Simulation summary

| formula | space group | theory | average distance from the Cd site to its 2 nearest neighbors [angstrom] |
|---|---|---|---|
| monoclinic C16H10CdN4S4 | C2, monoclinic | rVV10 | 2.488 |
| monoclinic CdBH5 | C2/c, monoclinic | DFT-HSE06 | 1.836 |